First-principles data

With hybrid DFT (HSE06), we obtain for Y4BSe2S (Cmmm, no. 65) a transverse speed of sound in a polycrystal of 3.289 km/s and an elastic Debye temperature of 385.1 K.

With MACE-MPA-0+D3(BJ) (machine-learned potential), we obtain for Ca2RbCs3H8 (Amm2, no. 38) a transverse speed of sound in a polycrystal of 2.018 km/s and an elastic Debye temperature of 239.5 K.